Calculated properties

Compound  Space group  Case  Theory  Remark  Specific surface energy [J m-2]
Sn4S5  I4/m  (001) surface, 5.5 Å film  DFT-HSE06  doubtful: it includes the strain energy of another functional's geometry  0.11